First-principles data

Formula, Space group, Theory, Remark, Formation energy from the elements [eV/atom]
monoclinic Ti3NbB4, Cm, DFT-r2SCAN, -, -0.89
monoclinic HfZrPt2Se4Te4, Cm, DFT-r2SCAN, doubtful: it includes the strain energy of another functional's geometry, -0.85
orthorhombic Ag2In, Immm, DFT-HSE06, -, -0.06
triclinic SrCuAgGeS3Se, P1, MS0, -, -0.78